Simulation summary

monoclinic Zr4PbSiN2 in P2/m
functional: DFT-HSE06
formation enthalpy: -1.06 eV atom⁻¹

monoclinic C26H12Cl4GaS14 in P2_1/m
functional: rVV10
formation enthalpy: -0.08 eV atom⁻¹